Calculated properties

compound  symmetry  system  method  remark  result
AlCu4Zr  F-43m  Si dopant on an Al site, 1 in 4  HSE12s  -  density of states within about 0.4 eV of the Fermi level 0.502 states/eV per atom
(100)-oriented Ba2Bi2Sn surface  P4/mbm  16.8 Å film  HSE  -  computed band gap 0.00 eV
CoIrMn2Ni5  Cm  -  GGA-PBEsol  doubtful: two programs disagree under PBEsol  extinction coefficient at 589 nm 4.888
NiO2Pr  P4/mmm  -  GGA-PBEsol  -  computed band gap 0.00 eV
Ca2Cu4Ge3Zn  P-4m2  neutral Ge vacancy (5-fold site), 30-atom cell, from the pure elements  HSE  doubtful: it includes the strain energy of another functional's geometry  defect formation energy 1.51 eV
(010)-oriented Al2HfIr surface  Cmcm  14.3 Å film  r²SCAN  -  mean distance to the nearest neighbour 2.552 Å; distance between the film's outermost nuclei 12.23 Å; shortest distance between two atoms 2.472 Å
Al2CaO4  P21/m  Nb dopant on an Al site (site 2 of 2), 1 in 8  r²SCAN  -  lattice constant a 5.679 Å; lattice constant b 3.823 Å; lattice constant c 7.118 Å; mean distance from the doped site to its 6 nearest neighbours 2.076 Å; change in volume per atom 4.866 %
(11-20)-oriented CdHgTe2 surface  P3m1  4.6 Å film  r2SCAN+rVV10  -  electron affinity 3.37 eV
Ta4W  -  (100) thin film, about 7 Å thick ({210} on the underlying cubic axes)  WC  -  work function 4.08 eV
CuHfSi4Zr  -  (001) thin film, about 7 Å thick (on the ordered crystal's own axes)  GGA-PBEsol  -  lattice constant a 3.661 Å; lattice constant b 32.27 Å; mean distance to the nearest neighbour 2.470 Å; height between the outermost atoms 5.711 Å
Na2O2Zn  P21/c  neutral Na vacancy (site 2 of 2), 40-atom cell, from the pure elements  SevenNet-l3i5 (machine-learned potential)  -  defect formation energy 2.11 eV
NaVF4  P21/c  (001) surface, 7.3 Å film  HSE  -  net moment 0.33 μB/atom
K4ZnSb2  R-3m  (10-10) surface, 5.1 Å film  r2SCAN+D3(BJ)  -  electron affinity 1.31 eV
Hg4MgSeTe4  Imm2  -  DFT-LDA  doubtful: it includes the strain energy of another functional's geometry  energy of formation -0.28 eV/atom
FeKMo2O8  P-3m1  -  GGA-PBEsol  -  net moment 0.42 μB/atom
Ag6InAl  R-3  -  HSE  -  density of states within about 0.4 eV of the Fermi level 0.234 states/eV per atom
Cd6S2SeTe3  Cm  -  PET-OMat-S (machine-learned potential)  -  bulk modulus 41 GPa
AgInSeTe  I212121  -  GGA-PBEsol  -  volume 30.1 Å³/atom
MoPtTaTi  I4/mmm  -  EAM (force field)  -  bulk modulus 190 GPa
PdV5  C2/m  -  r2SCAN+SOC  -  density of states within about 0.2 eV of the Fermi level 0.848 states/eV per atom
(010)-oriented Ba2Cu2HfS5 surface  C2/m  7.8 Å film  PET-MAD-S 1.6 (machine-learned potential)  -  surface energy 0.56 J/m2
GeNbPt  Pnma  -  MACE-MPA-0 (machine-learned potential)  -  volume 16.0 Å³/atom
BaSr2AlO  P4/mmm  -  PBEsol+D3  -  density of states within about 0.4 eV of the Fermi level 0.667 states/eV per atom
(010)-oriented Cl4CsCu2Tl surface  I222  11.9 Å film  r2SCAN+SOC  doubtful: it includes the strain energy of another functional's geometry  surface energy 0.11 J/m2
(001)-oriented AgZn4 surface  C2/m  11.6 Å film  GGA-PBEsol  -  density of states within about 0.2 eV of the Fermi level 0.253 states/eV per atom
ZrS2  R-3m  sheet, 4 layers  HSE06+D3  -  electron affinity 5.24 eV
(110)-oriented Ba4Br5Sb surface  C2/m  4.7 Å film  PET-OMAD-S (machine-learned potential)  -  surface energy 0.25 J/m2
PtRu2Ta  P4/mmm  neutral Pt vacancy, 32-atom cell  GGA-PBEsol  -  density of states within about 0.4 eV of the Fermi level 0.807 states/eV per atom
InSe3Y  P3m1  Sb dopant on a Se site (next to 1 In), 1 in 27  HSE06+D3(BJ)  doubtful  computed widest gap near the Fermi level 0.604 eV; computed gap between filled and empty levels 0.604 eV
HfP3Y2  I4/mmm  neutral Hf vacancy, 30-atom cell  r²SCAN  -  density of states within about 0.4 eV of the Fermi level 0.143 states/eV per atom
Ge3Mg2O8  P63mc  Cu dopant on a Mg site (4-fold site), 1 in 4  r²SCAN  -  substitution energy 5.26 eV
In2Sb4TeSe7  Pm  -  rev-vdW-DF2  -  mean distance from Te to its 3 nearest neighbours 2.999 Å; mean distance from Se to its 3 nearest neighbours 2.887 Å